Within PBEsol at r²SCAN's lattice, the N-C pair (N_C–C_Si) in 4H-silicon carbide (4H polytype, charge 0, Cs symmetry, local vibrational mode: the highest of 3, mostly of atoms other than the defect's C and N, in a phonon gap) (remark: its lab check passed, but had no case like this) is found to have a harmonic vibrational frequency of 700 cm-1.

Within rev-vdW-DF2, the band of the Si-O stretch of OH bonded to Si (mixed with the antisymmetric Si-N stretch of NH bonded to two Si; one mode per cell) at the reacting site after the step O-H* + HfCl4 → O-HfCl3* + HCl on β-Si3N4(0001) with 6.0 OH/nm² and 6.0 NH/nm² (1.5 nm² cell) (remark: such values missed their lab check in r2SCAN+rVV10; the product may have lower forms) is found to have a harmonic frequency of 864 cm-1.

Within r²SCAN+rVV10, a loss peak (mostly the O-H stretch of weakly hydrogen-bonded OH bonded to Si) in the infrared difference spectrum (after less before, reacting groups only, field normal to the surface, 20 cm-1 line width) of the step O-Hf(C5H5)(NMe2)(OH)* + H2O → O-Hf(C5H5)(OH)2* + HNMe2 (earlier: HfCp(NMe2)3 binds at O-H and loses NMe2 as HNMe2, then H2O replaces the grafted group's NMe2 with OH, releasing HNMe2) on alpha-cristobalite SiO2 (101) surface carrying 4.9 × 10¹⁴ single silanols/cm² (1.6 nm² cell) (remark: such values missed their lab check in r2SCAN+rVV10; the product may have lower forms) is found to have a harmonic frequency of 3677 cm-1.

Within rev-vdW-DF2, the band of the skeletal bend at Si bonded to three F and Mo (mixed with the Mo-F stretch of F bonded to Mo and Si; the higher in wavenumber of 2 such; one mode per cell) at the reacting site before the step F* + SiF3* → SiF4 (earlier: SiF4 dissociates at its bond to F) on bare Mo(110) (1.1 nm² cell) (remark: such values missed their lab check in r2SCAN+rVV10) is found to have a harmonic frequency of 415 cm-1.

The band of the skeletal bend at N bonded to two C and two Ru (mixed with the antisymmetric Ru-N stretch of N bonded to two C and two Ru; the 2nd highest in wavenumber of 3 such; one mode per cell) at the reacting site before the step NMe2* → MeN=CH2* + H* (earlier: NMe2 is adsorbed alone) on Ru(0001) (clean) (1.0 nm² cell) was studied in DFT-PBEsol (remark: such values missed their lab check in r2SCAN+rVV10), where its harmonic frequency equals 403 cm-1.

The band of the antisymmetric Hf-O stretch of O bonded to three Hf (mixed with the bend of OH bonded to three Hf; antisymmetric Hf-O stretch of OH bonded to two Hf; the 2nd highest in wavenumber of 3 such; one mode per cell) at the reacting site after the step O-H* + HfCl4 → O-HfCl3* + HCl on hydroxylated monoclinic HfO2(001) slab carrying 7.6 bridging OH groups per square nanometer (1.1 nm² cell) was studied in DFT-PBEsol (remark: such values missed their lab check in r2SCAN+rVV10; the product may have lower forms; less sure, as it couples to atoms that were held), where its harmonic frequency equals 575 cm-1.

Within DFT-r2SCAN, C on As's site next to Sn on Ga's site in zinc-blende GaAs [F-43m] (charge 0, C3v symmetry, local vibrational mode: the 2nd highest of 2, mainly a stretch of Sn-C) is found to have a harmonic vibrational frequency of 542 cm-1, an ω_harm (64-site cell, 1 k-point) of 523 cm-1 and a harmonic LVM frequency (defect carbon as ¹³C instead of ¹²C) of 522 cm-1.

Within RPBE at r²SCAN's lattice, the vacancy-B pair (v_O–B_Si) in zircon-type hafnium silicate (charge 0, Cs symmetry, local vibrational mode: the 2nd highest of 2) (remark: its lab check passed, but had no case like this; may lie within the host's longitudinal optical band) is found to have a harmonic vibrational frequency of 1132 cm-1.

The band of the symmetric Sn-F stretch of F bonded to two Sn (6 modes per cell) on fluorinated rutile SnO2(110), with 4.7 terminal F and 4.7 bridging F per nm² (1.3 nm² cell) was studied in DFT-PBEsol (remark: such values missed their lab check in r2SCAN+rVV10), where its harmonic band position averaged over modes with intensities as weights equals 450 cm-1.

The Li-Al pair (Li_Zn–Al_Zn) in zinc selenide (charge 0, Cs symmetry, local vibrational mode: the 5th highest of 6) was studied in DFT-r2SCAN, where its harmonic vibrational frequency equals 346 cm-1 and its ω_harm (⁶Li substituted for ⁷Li at the defect Li) equals 347 cm-1.

The band of the antisymmetric Ru-C stretch of CH bonded to two C and Ru (mixed with the skeletal bend at C bonded to three C and Ru; skeletal bend at CH bonded to two C and Ru; the lower in wavenumber of 2 such; one mode per cell) at the reacting site after the step Ru(EtCp)2 → C14H17Ru* + H* (Ru(EtCp)2 dissociates at a C-H bond of an ethyl's CH3) on iridium(111) carrying a quarter monolayer of oxygen in fcc hollows, (2×2) (1.0 nm² cell) was studied in r²SCAN+rVV10 (remark: such values missed their lab check in r2SCAN+rVV10; the product may have lower forms), where its harmonic frequency equals 403 cm-1 and its harmonic wavenumber with deuterium substituted for hydrogen equals 368 cm-1.

Within r²SCAN+rVV10, the band of the rock of SiH3 bonded to Si (mixed with the rock of SiH3 bonded to Ge; 2 modes per cell) at the reacting site after the step Si2H6(g) → SiH3* + SiH3* (at two bonded surface atoms (bare Si and bare Ge)) on otherwise H-covered Si(110) (1.3 nm² cell) (remark: the product may have lower forms) is found to have a harmonic band position averaged over modes with intensities as weights of 530 cm-1.

Within RPBE at r²SCAN's lattice, the Si-Ge pair (Si_Al–Ge_Al) in aluminum nitride (charge -2, Cs symmetry, local vibrational mode: the only one, mainly a stretch of N-Si) is found to have an ω_harm (72-site cell, 1 k-point) of 1019 cm-1.

The N-Sc pair (N_i–Sc_Ga) in gallium nitride (charge 0, C1 but nearly Cs symmetry, local vibrational mode: the 2nd highest of 3, an asymmetric Ga-N-Sc stretch) was studied in DFT-r2SCAN, where its harmonic vibrational frequency equals 793 cm-1, its harmonic vibrational frequency with the defect's ¹⁴N replaced by ¹⁵N equals 776 cm-1 and its harmonic vibrational wavenumber after ¹⁴N → ¹⁵N isotopic substitution of one N atom 1.34 Å from the defect's N equals 789 cm-1.

Within r²SCAN+rVV10, the band of the umbrella of CH3 bonded to C (mixed with the bend of CH bonded to two C and O; 2 modes per cell) at the reacting site after the step O-AlMe(OiPr)* + H2O → O-Al(OH)(OiPr)* + CH4 (earlier: AlMe2(OiPr) monomer binds at O-H and loses Me as CH4) on amorphous InGaZnO4 with 6.9 OH per nm² (1.2 nm² cell) (remark: such values missed their lab check in r2SCAN+rVV10; one small patch, and a learned potential made the glass; the product may have lower forms) is found to have a harmonic band position averaged over modes with intensities as weights of 1393 cm-1.

Within RPBE at r²SCAN's lattice, the Si-Al pair (Si_Zr–Al_Zr) in baddeleyite (zirconia) (charge -1, C1 symmetry, local vibrational mode: the 2nd highest of 3) (remark: its lab check passed, but had no case like this) is found to have an ω_harm (72-site cell, 1 k-point) of 853 cm-1.

Within r²SCAN+rVV10, the band of the symmetric W-C stretch of C bonded to O, Ru and three W (mixed with the Ru-C stretch of C bonded to O, Ru and three W; one mode per cell) at the reacting site after the step Ru(dmbd)(CO)3 → Ru(dmbd)(CO)2* + CO* (dmbd = 2,3-dimethylbutadiene) on W(110) (clean) (1.1 nm² cell) (remark: such values missed their lab check in r2SCAN+rVV10; the product may have lower forms) is found to have a harmonic frequency of 613 cm-1 and a harmonic wavenumber with deuterium substituted for hydrogen of 611 cm-1.